Simulation summary

| compound | case | theory | remark | ⁶⁷Zn NMR quadrupolar coupling parameter C_Q [MHz] |
|---|---|---|---|---|
| low-density non-crystalline InGaZnO₄ (mass density 4.75 g/cm³) | Zn atom (bonded to 3 O at 1.84 to 1.91 Å), defect-free, melt-quenched sample 3 | LAK on r2SCAN geometries | such values missed their lab check; a learned potential made the glass | 52.5 |